DFT results

Ni(001) deposited on bixbyite-structured Y<sub>2</sub>O<sub>3</sub>(110) / r²SCAN+rVV10 / spacing 1.92 Å
Zr(0001) deposited on ZrO2-terminated cubic perovskite-structured BaZrO<sub>3</sub>(001) / r²SCAN+rVV10 / spacing 2.02 Å
Ni(001) on ZrO2(100) (polar orthorhombic hafnia structure) / r²SCAN+rVV10 / spacing 1.52 Å
Ni(001) on HfO2(001) (tetragonal zirconia structure) / r²SCAN+rVV10 / spacing 1.61 Å
V(110) deposited on fluorite-structured ThO<sub>2</sub>(111) / r²SCAN+rVV10 / spacing 1.45 Å
In(101) on KTaO3(110) (cubic perovskite structure) / r²SCAN+rVV10 / spacing 2.41 Å
Re(0001) deposited on wolframite-structured MgWO<sub>4</sub>(010) / r²SCAN+rVV10 / spacing 2.17 Å
Hf(0001) deposited on HfO<sub>2</sub>(110) (polar orthorhombic hafnia type) / r²SCAN+rVV10 / spacing 1.17 Å